(101)-oriented alpha-cristobalite SiO2 with 4.9 Q3 Si-OH surface sites per nm², band of the O-H stretch of weakly hydrogen-bonded OH bonded to Si (one mode per cell) at the reacting site before the step O-Ru(EtCp)* + N2H4 → O-Ru(NHNH2)* + EtCpH (earlier: Ru(EtCp)(dmpd) binds at O-H and loses dmpd as Hdmpd; dmpd = 2,4-dimethylpentadienyl), supercell cross-section 1.6 nm² by DFT (PBEsol) (remark: not checked against measurements; another conformer than in r2SCAN+rVV10) => IR band intensity per simulation cell (electric field along the surface normal) 8.0 km/mol
bare Ir(111), band of the C-C stretch of CH bonded to two C and Pt (mixed with the bend of CH bonded to two C and Pt; the 3rd highest in wavenumber of 3 such; one mode per cell) at the reacting site after the step Pt(MeCp)Me3 → C9H15Pt* + H* (Pt(MeCp)Me3 dissociates at a C-H bond of the ring's methyl), 1.0 nm² cell by DFT (PBEsol) (remark: not checked against measurements; the product may have lower forms) => IR band intensity per simulation cell (electric field along the surface normal) 0.0 km/mol
AlN(10-10) with OH and H coadsorbed one per site on all first-layer Al and N atoms respectively, band of the antisymmetric Hf-N stretch of N bonded to two C and Hf (mixed with the rock of CH3 bonded to N; skeletal bend at N bonded to two C and Hf; 2 modes per cell) at the reacting site after the step O-H* + Hf(NMe2)4 → O-Hf(NMe2)3* + HNMe2, supercell cross-section 0.9 nm² by DFT (PBEsol) (remark: not checked against measurements; the product may have lower forms; rough, from few k-points) => IIR per cell (in-plane, x + y) 190 km/mol
OH/H-terminated Ge(100)-(2×1) (one of each per dimer, all OH on the same side of the dimer row), band of the bend of GeH bonded to three Ge (2 modes per cell) at the reacting site before the step O-H* + Hf(NMe2)4 → O-Hf(NMe2)3* + HNMe2, supercell cross-section 1.3 nm² by rev-vdW-DF2 (remark: not checked against measurements) => IR band intensity per simulation cell (electric field along the surface normal) 0.4 km/mol
Si(100)-(2×1), with one OH and one H on each dimer, and every OH on the same side of the row, band of the twist of CH2 bonded to C and N (mixed with the rock of CH3 bonded to C; the lower in wavenumber of 2 such; one mode per cell) at the reacting site after the step O-H* + Hf(NEtMe)4 → O-Hf(NEtMe)3* + HNEtMe, 1.2 nm² cell by rev-vdW-DF2 (remark: not checked against measurements; the product may have lower forms) => IR band intensity per simulation cell (electric field along the surface normal) 0.2 km/mol
clean monoclinic HfO2(-111) surface, band of the rock of CH3 bonded to N (the highest in wavenumber of 3 such; 2 modes per cell) at the reacting site after the step SiMe2(NMe2)2 → SiMe2(NMe2)* + NMe2*, supercell cross-section 1.3 nm² by DFT (PBEsol) (remark: not checked against measurements; the product may have lower forms; rough, from few k-points) => IIR per cell (in-plane, x + y) 24 km/mol
fluorinated monoclinic ZrO2(-111), with 18.0 F per nm², band of the Zr-F stretch of F bonded to two Zr (mixed with the antisymmetric Zr-F stretch of F bonded to three Zr; the lower in wavenumber of 2 such; 3 modes per cell), supercell cross-section 1.3 nm² by DFT (PBEsol) (remark: not checked against measurements; less sure, as it couples to atoms that were held; rough, from few k-points) => IIR per cell (in-plane, x + y) 250 km/mol
bare Ru(0001), band of the bend of CH bonded to two C, Pt and Ru (the 7th highest in wavenumber of 8 such; 2 modes per cell) at the reacting site after the step Pt(MeCp)Me3 → C9H15Pt* + H* (Pt(MeCp)Me3 dissociates at a C-H bond of the ring's methyl), 1.0 nm² cell by DFT (PBEsol) (remark: not checked against measurements; the product may have lower forms) => IR band intensity per simulation cell (electric field along the surface normal) 2.8 km/mol
GaAs(110) (bare), band of the Ga-N stretch of N bonded to two C and Ga (mixed with the motion of the slab's own bonds; skeletal bend at N bonded to two C and Ga; the lower in wavenumber of 2 such; one mode per cell) at the reacting site after the step SiMe3(NMe2) → SiMe3* + NMe2*, supercell cross-section 1.4 nm² by rev-vdW-DF2 (remark: not checked against measurements; the product may have lower forms) => IR band intensity per simulation cell (electric field along the surface normal) 0.0 km/mol
β-Si3N4(0001) with 6.0 NH2 and 6.0 NH per nm², band of the twist of SiH2 bonded to I and N (mixed with the bend of NH bonded to two Si; one mode per cell) at the reacting site after the step N-H* + SiH2I2 → N-SiH2I* + HI, 1.5 nm² cell by r2SCAN+rVV10 (remark: not checked against measurements; the product may have lower forms) => IR band intensity per simulation cell (electric field along the surface normal) 30 km/mol
a-InGaZnO4 terminated by OH at an areal density of 6.9 nm⁻², band of the bend of OH bonded to Ga and In (the lower in wavenumber of 2 such; one mode per cell) at the reacting site after the step O-H* + O-Si(SiCl3)Cl2* → (O)2Si(SiCl3)Cl* + HCl (earlier: Si2Cl6 binds at O-H and loses Cl as HCl; SiCl3 = trichlorosilyl), supercell cross-section 1.2 nm² by rev-vdW-DF2 (remark: not checked against measurements; one small patch, and a learned potential made the glass; the product may have lower forms; less sure, as it couples to atoms that were held) => IR band intensity per simulation cell (electric field along the surface normal) 11 km/mol
clean Si0.25Ge0.75(001) with the 2×1 reconstruction, band of the bend of SiH bonded to two Ge and Si (2 modes per cell) at the reacting site after the step GeH4(g) → GeH3* + H* (at the two atoms of one dimer (bare Si and bare Si)), supercell cross-section 2.5 nm² by r2SCAN+rVV10 (remark: not checked against measurements; the product may have lower forms) => IR band intensity per simulation cell (electric field along the surface normal) 0.4 km/mol
H-terminated diamond(111) (one H per surface C atom), band of the C-H stretch of CH bonded to three C (the higher in wavenumber of 2 such; 3 modes per cell) at the reacting site after the step C-H* + Hf(NMe2)4 → C-Hf(NMe2)3* + HNMe2, supercell cross-section 0.9 nm² by rev-vdW-DF2 (remark: not checked against measurements; the product may have lower forms) => IR band intensity per simulation cell (electric field along the surface normal) 9.8 km/mol
hydroxylated hexagonal La2O3(0001) surface with 10.0 OH/nm², band of the bend of OH bonded to Hf and two La (the 4th highest in wavenumber of 4 such; one mode per cell) at the reacting site after the step O-HfCl3* + H2O → O-HfCl2(OH)* + HCl (earlier: HfCl4 binds at O-H and loses Cl as HCl), supercell cross-section 1.2 nm² by rev-vdW-DF2 (remark: not checked against measurements; one of several forms of this termination; the product may have lower forms; less sure, as it couples to atoms that were held) => IR band intensity per simulation cell (electric field along the surface normal) 3.7 km/mol
TiN(111) capped by a complete O layer occupying the sites the next N layer would take, one O in three bearing H, band of the antisymmetric Ti-O stretch of O bonded to Si and three Ti (2 modes per cell) at the reacting site after the step O-H* + SiMe3(NMe2) → O-SiMe3* + HNMe2, supercell cross-section 0.9 nm² by r2SCAN+rVV10 (remark: not checked against measurements; an idealized termination; the product may have lower forms; less sure, as it couples to atoms that were held) => IR band intensity per simulation cell (electric field along the surface normal) 0.0 km/mol
hydroxylated α-Al2O3(0001) (15.3 bridging OH/nm²), band of the twist of CH2 bonded to two C (mixed with the rock of CH3 bonded to C; one mode per cell) at the reacting site after the step O-H* + Ru(EtCp)2 → O-Ru(EtCp)* + EtCpH, supercell cross-section 1.4 nm² by DFT (PBEsol) (remark: not checked against measurements; the product may have lower forms) => IR band intensity per simulation cell (electric field along the surface normal) 0.4 km/mol